Simulation summary

With r²SCAN+rVV10 on r²SCAN geometries, we obtain for one impact of a neutral 25 eV Ar atom on a-SiO$_2$, 2.1 –OSiMe3 + 2.1 –OH per nm² (incident along the normal, on a line that passes 1.65 Å from H 1.5 Å above the top and 0.92 Å from O 1.2 Å below the top, slab at 0 K) (remark: not checked against measurements; one trajectory, not a mean; a learned potential made the glass) a net energy change after the Ar impact: relaxed slab with the Ar plus whatever left it at rest, minus pristine slab plus free Ar of 3.04 eV.